{"formula": "amorphous SiO2 film surface with an areal OH density of 4.1/nm²", "case": "reaction O-H* + Hf(NMe2)4 → O-Hf(NMe2)3* + HNMe2 (Hf(NMe2)4 = tetrakis(dimethylamido)hafnium) at a full inhibitor layer of butyltrihydroxysilane (bound by Si(nBu)(OH)3 + H* → SiC4H11O2* + H2O; 2.8 per nm²), surface cell area 1.45 nm², p = 10 Pa", "xc": "transition-state theory on HSE06-D3(BJ)//r²SCAN+rVV10", "remark": "not checked against measurements; an unconfirmed saddle; one patch of a glass that a learned potential made; the slab has a lower form; with estimated vibrations", "log10(k/s⁻¹) from the adsorbed state at 250 °C": 3.6}